Calculated properties

Q: What does DD-r²SCANH with spin-orbit coupling give for triclinic CuZn3InS5 (P1)?
A: The Eg^dir − Eg (DD-r2SCANH) is 0.00 eV.